Computed values

Formula  Space group  Case  Method  Remark  Result
tetragonal Hf₂Ni  No. 140  r2SCAN structure  DFT-HSE06  -  ρ₀λ product along a (constant mean free path approximation) 39.7 ×10⁻¹⁶ Ω m²; product of bulk resistivity and electron mean free path for current along c, with constant mean free path 24.2 ×10⁻¹⁶ Ω m²; resistivity × mean free path (constant MFP, based on direction-averaged conductivity) 32.7 ×10⁻¹⁶ Ω m²
L12 ScIr₃  -  r2SCAN structure  r²SCAN + spin-orbit coupling  -  resistivity–mean free path product, constant-λ approximation 6.99 ×10⁻¹⁶ Ω m²
hexagonal Os₂B₃  No. 194  r2SCAN structure  LAK  -  ρ₀λ product along a (constant mean free path approximation) 13.7 ×10⁻¹⁶ Ω m²; product of bulk resistivity and electron mean free path for current along c, with constant mean free path 24.1 ×10⁻¹⁶ Ω m²; resistivity × mean free path (constant MFP, based on direction-averaged conductivity) 16.0 ×10⁻¹⁶ Ω m²
tetragonal Pt₅AgSi  No. 123  -  DFT-r2SCAN  not checked against measurements  ρ₀λ product along a (constant mean free path approximation) 8.50 ×10⁻¹⁶ Ω m²; product of bulk resistivity and electron mean free path for current along c, with constant mean free path 8.06 ×10⁻¹⁶ Ω m²; direction-averaged ρ₀λ product (constant mean free path approximation) 8.35 ×10⁻¹⁶ Ω m²
CsCl-type PdAl  -  -  DFT-HSE06  not checked against measurements  resistivity–mean free path product, constant-λ approximation 8.09 ×10⁻¹⁶ Ω m²
ZrCuGa  P63/mmc  -  DFT-HSE06  not checked against measurements; the lattice has imaginary phonons at 295 K in one or more functionals  ρ₀λ product along a (constant mean free path approximation) 13.4 ×10⁻¹⁶ Ω m²; product of bulk resistivity and electron mean free path for current along c, with constant mean free path 10.4 ×10⁻¹⁶ Ω m²; direction-averaged ρ₀λ product (constant mean free path approximation) 12.2 ×10⁻¹⁶ Ω m²
Rh2As  Fm-3m  -  DFT-HSE06  not checked against measurements  resistivity–mean free path product, constant-λ approximation 10.4 ×10⁻¹⁶ Ω m²
tetragonal TlCu₂Se₂  No. 139  r2SCAN structure  DFT-PBEsol  -  ρ₀λ product along a (constant mean free path approximation) 17.0 ×10⁻¹⁶ Ω m²; product of bulk resistivity and electron mean free path for current along c, with constant mean free path 55.0 ×10⁻¹⁶ Ω m²; resistivity × mean free path (constant MFP, based on direction-averaged conductivity) 22.1 ×10⁻¹⁶ Ω m²
rock-salt lutetium monotelluride  No. 225  r2SCAN structure  DFT-r2SCAN  without dispersion, so weakly bound layers or chains may lie too far apart; the lattice has imaginary phonons at 295 K in one or more functionals  resistivity–mean free path product, constant-λ approximation 11.5 ×10⁻¹⁶ Ω m²
L21 Au₂ScAl  -  -  DFT-HSE06  not checked against measurements; the lattice has imaginary phonons at 295 K in one or more functionals  resistivity–mean free path product, constant-λ approximation 10.7 ×10⁻¹⁶ Ω m²
beta-lithium aluminide  No. 227  r2SCAN structure  LAK  -  resistivity–mean free path product, constant-λ approximation 53.6 ×10⁻¹⁶ Ω m²
cubic HfOs  No. 221  r2SCAN structure  LAK  -  resistivity–mean free path product, constant-λ approximation 36.1 ×10⁻¹⁶ Ω m²
hexagonal CaNi₄B  No. 191  r2SCAN structure  DFT-r2SCAN  -  ρ₀λ product along a (constant mean free path approximation) 17.2 ×10⁻¹⁶ Ω m²; product of bulk resistivity and electron mean free path for current along c, with constant mean free path 17.0 ×10⁻¹⁶ Ω m²; resistivity × mean free path (constant MFP, based on direction-averaged conductivity) 17.1 ×10⁻¹⁶ Ω m²
SrNiGe2  Cmcm  r2SCAN structure, axes c < a < b  DFT-r2SCAN  -  ρ₀λ product along a (constant mean free path approximation) 13.5 ×10⁻¹⁶ Ω m²; product of bulk resistivity and electron mean free path for current along b, with constant mean free path 23.7 ×10⁻¹⁶ Ω m²; product of bulk resistivity and electron mean free path for current along c, with constant mean free path 9.84 ×10⁻¹⁶ Ω m²; resistivity × mean free path (constant MFP, based on direction-averaged conductivity) 13.8 ×10⁻¹⁶ Ω m²
cubic Ru₃Sn₇  No. 229  r2SCAN structure  LAK  -  resistivity–mean free path product, constant-λ approximation 25.8 ×10⁻¹⁶ Ω m²
tetragonal LuNiBC  No. 129  r2SCAN structure  LAK  -  ρ₀λ product along a (constant mean free path approximation) 26.4 ×10⁻¹⁶ Ω m²; product of bulk resistivity and electron mean free path for current along c, with constant mean free path 20.9 ×10⁻¹⁶ Ω m²; resistivity × mean free path (constant MFP, based on direction-averaged conductivity) 24.3 ×10⁻¹⁶ Ω m²
orthorhombic divanadium phosphide  No. 62  r2SCAN structure, axes b < a < c  DFT-PBEsol  -  ρ₀λ product along a (constant mean free path approximation) 9.77 ×10⁻¹⁶ Ω m²; product of bulk resistivity and electron mean free path for current along b, with constant mean free path 13.2 ×10⁻¹⁶ Ω m²; product of bulk resistivity and electron mean free path for current along c, with constant mean free path 13.2 ×10⁻¹⁶ Ω m²; resistivity × mean free path (constant MFP, based on direction-averaged conductivity) 11.8 ×10⁻¹⁶ Ω m²
6R-calcium digermanide  No. 166  r2SCAN structure  DFT-HSE06  -  ρ₀λ product along a (constant mean free path approximation) 98.7 ×10⁻¹⁶ Ω m²; product of bulk resistivity and electron mean free path for current along c, with constant mean free path 126 ×10⁻¹⁶ Ω m²; resistivity × mean free path (constant MFP, based on direction-averaged conductivity) 106 ×10⁻¹⁶ Ω m²
orthorhombic La₄Al₅Br₂  No. 65  r2SCAN structure, axes c < a < b  DFT-PBEsol  -  ρ₀λ product along a (constant mean free path approximation) 58.3 ×10⁻¹⁶ Ω m²; product of bulk resistivity and electron mean free path for current along b, with constant mean free path 58.1 ×10⁻¹⁶ Ω m²; product of bulk resistivity and electron mean free path for current along c, with constant mean free path 31.1 ×10⁻¹⁶ Ω m²; resistivity × mean free path (constant MFP, based on direction-averaged conductivity) 45.1 ×10⁻¹⁶ Ω m²
CrB-type HfAl  Cmcm  r2SCAN structure, axes a < c < b  r²SCAN + spin-orbit coupling  -  ρ₀λ product along a (constant mean free path approximation) 7.08 ×10⁻¹⁶ Ω m²; product of bulk resistivity and electron mean free path for current along b, with constant mean free path 21.6 ×10⁻¹⁶ Ω m²; product of bulk resistivity and electron mean free path for current along c, with constant mean free path 20.7 ×10⁻¹⁶ Ω m²; resistivity × mean free path (constant MFP, based on direction-averaged conductivity) 12.7 ×10⁻¹⁶ Ω m²
YPd2Si  Pnma  r2SCAN structure, axes c < b < a  DFT-HSE06  -  ρ₀λ product along a (constant mean free path approximation) 35.9 ×10⁻¹⁶ Ω m²; product of bulk resistivity and electron mean free path for current along b, with constant mean free path 20.1 ×10⁻¹⁶ Ω m²; product of bulk resistivity and electron mean free path for current along c, with constant mean free path 53.9 ×10⁻¹⁶ Ω m²; resistivity × mean free path (constant MFP, based on direction-averaged conductivity) 31.2 ×10⁻¹⁶ Ω m²
tetragonal Sc₂Ni₂In  No. 127  r2SCAN structure  LAK  -  ρ₀λ product along a (constant mean free path approximation) 28.0 ×10⁻¹⁶ Ω m²; product of bulk resistivity and electron mean free path for current along c, with constant mean free path 10.9 ×10⁻¹⁶ Ω m²; resistivity × mean free path (constant MFP, based on direction-averaged conductivity) 18.3 ×10⁻¹⁶ Ω m²
orthorhombic Ca₃Tl₅  No. 63  r2SCAN structure, axes b < a < c  r²SCAN + spin-orbit coupling  -  ρ₀λ product along a (constant mean free path approximation) 34.2 ×10⁻¹⁶ Ω m²; product of bulk resistivity and electron mean free path for current along b, with constant mean free path 28.5 ×10⁻¹⁶ Ω m²; product of bulk resistivity and electron mean free path for current along c, with constant mean free path 43.0 ×10⁻¹⁶ Ω m²; resistivity × mean free path (constant MFP, based on direction-averaged conductivity) 34.2 ×10⁻¹⁶ Ω m²
rhombohedral Sr₅Al₉  No. 166  r2SCAN structure  DFT-HSE06  -  ρ₀λ product along a (constant mean free path approximation) 19.6 ×10⁻¹⁶ Ω m²; product of bulk resistivity and electron mean free path for current along c, with constant mean free path 99.8 ×10⁻¹⁶ Ω m²; resistivity × mean free path (constant MFP, based on direction-averaged conductivity) 26.7 ×10⁻¹⁶ Ω m²